First-principles data

compound & symmetry & system & functional & result \\
\hline
monoclinic AlMg$_{2}$Zn & No. 11 & P21/m chemical order, 100% hetero-pairs & PBEsol & mean atomic volume 18.5 Å³ per atom \\
ZnSnSe3 & R-3 & - & MACE-MPA-0 (machine-learned potential) & E$_{f}$ -0.40 eV/atom \\